First-principles data

Calculations on TaSnTe4 (space group P-6m2) (+4.5% shear strain between [11-20] and [0001]) with rev-vdW-DF2 yield a calculated VBM–CBM gap of 0.0 eV.

Calculations on tetragonal BeZnO2 (space group I-42d, tetragonal) with SevenNet-0 (machine-learned potential) yield a cell volume per atom of 9 Å³/atom.